Calculated properties

| Compound | Space group | Case | Method | Remark | Result |
|---|---|---|---|---|---|
| Zr3TiMo4Ge4 | Pm | - | PET-OMat-S (machine-learned potential) | - | formation enthalpy -0.56 eV/atom |
| Mn-Pd-Sn compound MnPd$_2$Sn | #225 | (110)-oriented surface, 6.7 Å film | HSE06 hybrid DFT | doubtful: it includes the strain energy of another functional's geometry | E$_{surf}$ 1.07 J/m2 |
| barium hexafluorotitanate | - | film with its surfaces parallel to the (11$\bar{2}$0) planes, about 7 Å thick, with Br for the outermost F | N12-SX | - | calculated E$_g$ 3.18 eV |
| Ca$_5$VO$_6$ (calcium vanadium oxide) | #12 | neutral $\mathrm{Va_{O}}$ (site 2 of 2), 36-atom cell | HSE06 hybrid DFT | not the ground state | calculated widest band gap in the vicinity of the Fermi level 1.673 eV; calculated energy separation between the highest filled and lowest empty states 1.673 eV; net spin magnetic moment per cell 9 μ_B; largest single-site spin moment (m$_{max}$) 2.514 μ_B |
| CaNi$_4$Si$_2$ (calcium nickel silicide) | #136 | (001)-oriented surface, 3.6 Å film | r2SCAN meta-GGA | - | ⟨d$_{NN}$⟩ 2.308 angstrom; film thickness measured between the outermost atomic centers 2.641 angstrom; closest atom–atom distance 2.198 angstrom |
| Mg$_2$Zn$_3$S$_4$Se | #8 | neutral $\mathrm{Vac_{Mg}}$ (next to 3 S and 1 Se), 30-atom cell, from the pure elements | SOGGA11 | doubtful: it includes the strain energy of another functional's geometry | formation energy 5.38 eV |
| Zr5Te6 | P-3m1 | Mg substituting for Zr (site 1 of 4), 1 in 15 | r2SCAN+SOC | - | mean density of states in a window of roughly ±0.4 eV centred on E$_F$ 0.633 states/eV per atom |
| Sc$_2$InAl$_3$N$_6$ (scandium indium aluminum nitride) | #25 | $\mathrm{Hg_{Al}}$ (site 3 of 3), 1 in 12 | HSE06 hybrid DFT | - | substitution energy 7.58 eV |
| K$_2$TeSe$_3$ | #14 | $\mathrm{As_{Se}}$ (site 3 of 3), 1 in 12 | HSE06 hybrid DFT | doubtful | net spin magnetic moment per cell 0.000 μ_B; largest single-site spin moment (m$_{max}$) 0.000 μ_B |
| Sr-Zn-Ga compound Sr$_3$Zn$_8$Ga$_3$ | #2 | - | r2SCAN meta-GGA | - | mean density of states in a window of roughly ±0.4 eV centred on E$_F$ 0.385 states/eV per atom |
| Pt3B2 | R-3c | - | HSE06 hybrid DFT | - | formation enthalpy -0.33 eV/atom |
| V$_5$InBC | #44 | - | DFT-LDA | doubtful: it includes the strain energy of another functional's geometry | formation enthalpy -0.24 eV/atom |
| CaSn2S5 | P-1 | (010) surface, 12.8 Å film | HISS | - | ionization energy 7.12 eV |
| TiTa$_5$Al$_2$C$_4$ (titanium tantalum aluminum carbide) | #156 | - | HISS | - | mean density of states in a window of roughly ±0.4 eV centred on E$_F$ 0.201 states/eV per atom |
| Pd-Cu-Bi compound Pd$_{14}$CuBi | #38 | - | AM05 | - | mean density of states in a window of roughly ±0.4 eV centred on E$_F$ 1.373 states/eV per atom |
| LiLuTe2 | R-3m | - | mBEEF | doubtful: it includes the strain energy of another functional's geometry | formation enthalpy -1.35 eV/atom |